First-principles data

InGa2P3 (Imm2) (at 2 GPa) was studied in HSE06@PBE, where its theoretical smallest direct gap equals 2.292 eV.
CsKMnF6 (F-43m) (on the lattice of CsRbMnF6) was studied in DFT-PBEsol, where its largest spin moment on one atom equals 2.701 μB.
In2PSb (P3m1) was studied in rSCAN (remark: doubtful), where its density of states within about 0.2 eV of the Fermi level equals 0.028 states/eV per atom.
EuCo9Ge2 (I41/amd) was studied in PBE+U, where its magnetic moment equals 0.32 μB per atom.
HgGa2Te4 (I-4) was studied in DFT-PBE, where its shear modulus (Hill average) equals 15.27 GPa, its Young's modulus (Hill average) equals 38.05 GPa, its elastic constant C11 equals 37.54 GPa, its elastic constant C12 equals 15.29 GPa and its elastic constant C13 equals 20.03 GPa.
TiO2-II (Pbcn) was studied in DFT (LDA), where its hole mass (harmonic mean over directions) equals 1.436 m_e. In experiments on TiO2 (anatase, I41/amd), the hole mass is 0.8 m_e (298 K).
Within MACE-MPA-0 (machine-learned potential), AuAg8In2Sb (Amm2) (-1.6% biaxial strain in the (001) plane) is found to have an energy relative to the unstrained cell of 2.472 meV/atom and a mean in-plane stress, positive in tension of -1.242 GPa.
Within DFT-PBEsol, Gd2GaAlO6 (R3) is found to have a formation energy of -2.95 eV per atom.